First-principles data

C15 ScAl2 (space group #227)
functional: r²SCAN
D(E) averaged from about 0.4 eV below to about 0.4 eV above EF: 0.506 states/eV per atom

(11-20) ilmenite sodium antimonate surface (space group #148), 5.3 Å slab
functional: PBEsol
γ_surf: 0.93 J/m2

In2Ga2AlAs5 (space group R3m)
functional: PBEsol
elastic stiffness constant C44: 29.32 GPa
ν (Hill average): 0.280
Vickers hardness (empirical model): 4.891 GPa
longitudinal wave speed cL in a polycrystal: 4.544 km/s
polycrystalline transverse sound velocity: 2.512 km/s
Debye temperature from elastic constants: 285.2 K

RhCo2Ni2 (space group #71)
functional: MACE-MPA-0 (machine-learned potential)
K0: 208 GPa